{"compound": "rock-salt manganous oxide", "system": "(001)-oriented surface, 10.8 Å slab", "method": "PBE+U", "remark": "not the ground state", "electronic density of states near the Fermi level (within about 0.2 eV) [states/eV per atom]": 0.015, "maximum spin magnetic moment on a single atom [μB]": 4.519}
{"compound": "scandium sesquitelluride", "space_group": "R-3m, no. 166", "system": "ultrathin sheet, 1L", "method": "PBE+D3(BJ)", "mean NN distance [Å]": 2.864, "thickness d from the bottommost to the topmost atom [Å]": 6.904, "a [Å]": 4.078}